TiPd2 in I4/mmm, W substituting for Pd, 1 in 18 by hybrid DFT (HSE06) => density of states within about 0.4 eV of the Fermi energy 0.472 states/eV per atom
La2Cu3Ga4Al in #115, neutral Cu vacancy defect (VCu) (4-fold site), 30 atoms/cell by r2SCAN+SOC => density of states within about 0.4 eV of the Fermi energy 0.446 states/eV per atom
Ti7Al in #225 by WC => density of states within about 0.4 eV of the Fermi energy 1.523 states/eV per atom
MgHfBi in #139 by hybrid DFT (HSE06) => density of states within about 0.4 eV of the Fermi energy 0.362 states/eV per atom